r²SCAN gives Fr2AgCl6 (Fm-3m) (3 GPa) a cell parameter a of 9.908 Å, a density of 5.235 g cm⁻³, an average nearest-neighbor distance of 2.666 Å, a minimum first-shell coordination distance d_min of Cl of 2.427 Å, a maximum first-shell Cl–neighbour separation r_max of 2.427 Å and a relative volume change of -13.48 %.

GGA-PBEsol gives MgMnSe2 (P4/mmm) (2.5 GPa) (remark: not the ground state) a cell parameter a of 3.744 Å, a c of 15.99 Å, a density of 5.270 g cm⁻³, an average nearest-neighbor distance of 2.631 Å, a minimum first-shell coordination distance d_min of Mn of 2.611 Å and a maximum first-shell Mn–neighbour separation r_max of 2.653 Å.

r²SCAN predicts that Ta3Nb4Co6 (R-3m) has a cell parameter a of 4.955 Å, a c of 25.80 Å, a density of 11.51 g cm⁻³ and an average nearest-neighbor distance of 2.526 Å.

GGA-PBEsol gives NpSb2 (Cmce) a cell parameter a of 6.092 Å, a cell length b of 6.041 Å, a c of 16.80 Å, a density of 10.32 g cm⁻³ and an average nearest-neighbor distance of 3.011 Å.